1. CN adsorbed on Al/Co-terminated CoAl(110) precovered with 6.6 AlCl per nm², 0.91 nm² cell: rev-vdW-DF2 (remark: an adsorbed state may be short-lived) minimum bond length from adsorbed-species carbon to surface cobalt 1.84 angstrom, minimum bond length from adsorbed-species carbon to surface aluminum 2.49 angstrom, r(C–N) within the adsorbate 1.21 angstrom